rhombohedral lanthanum aluminate, vacancy-nitrogen pair (VO–NO), in the q = -1 charge state / r²SCAN (remark: such values missed their lab check, which had only other elements) / initial-state Al 2p binding-energy shift from the perfect crystal (one atom 1.4 Å from the defect's centre): -0.48 eV / initial-state La 3d binding-energy shift from the perfect crystal (one atom 2.2 Å from the defect's centre): -0.46 eV / initial-state La 3d binding-energy shift from the perfect crystal (one atom 2.3 Å from the defect's centre): -0.50 eV / initial-state Al 2p binding-energy shift from the perfect crystal (one atom 2.9 Å from the defect's centre): -0.42 eV / initial-state Al 2p binding-energy shift from the perfect crystal (one atom 3.1 Å from the defect's centre): -0.08 eV / initial-state La 3d binding-energy shift from the perfect crystal (one atom 3.4 Å from the defect's centre): -0.41 eV
rhodium (Rh) in Fm-3m, no. 225, free-standing 2.96 nm thick (110) film, 22-atomic-layer film with current flowing along [1-10] at 300 K / PBEsol + non-self-consistent spin-orbit coupling on rescaled r²SCAN geometries (remark: not checked against measurements; functionals differ widely on its moments) / ballistic conductance per width: 62.3 G₀/nm / ballistic conductance per cross-sectional area: 1.64 ×10¹⁵ S/m² / ratio to the bulk's ballistic conductance per area: 0.719 / ratio to the bulk's conductivity (at the same constant relaxation time): 0.559